Simulation summary

At the PBEsol+SOC level, a thin film exposing the (010) face of CN (about 11 Å thick, with Si for the outermost C) shows a DOS within ~0.2 eV of E$_F$ of 0.218 states/eV per atom.
At the WC level, tetragonal LaCo$_2$B$_2$ (space group I4/mmm) shows a DOS within ~0.2 eV of E$_F$ of 0.446 states/eV per atom.